Simulation summary

Formula, Space group, Case, Method, Remark, Result
BiSbTe3, "P2/m, no. 10", "point defect Si(Sb), an ordered alloy", r2SCAN+rVV10, -, Bader charge of the Si atom in charge state +1 0.74 e; Bader charge of the Si atom in charge state -1 0.44 e
Mg3CdTe4 (magnesium cadmium telluride), "P-43m, no. 215", "point defect Si(Te), an ordered alloy", r2SCAN+rVV10, -, Bader charge of the Si atom in charge state +4 0.29 e; Bader charge of the Si atom in charge state +2 0.07 e; Bader charge of the Si atom in charge state 0 -1.15 e; Bader charge of the Si atom in charge state -1 -1.55 e; Bader charge of the Si atom in charge state -2 -1.91 e
silicon on the titanium site in an amorphous HfO2/amorphous SiO2 stack between TiN(001) electrodes with 1.7 excess oxygen atoms per nm², -, "in the electrode's outer plane at interface 1 (with the amorphous HfO2), at a site bonded to 5 N + 1 O, 8.6×10¹³ per cm²", HSE06 hybrid DFT, one site in one model, Bader partial charge of Si 3.09 e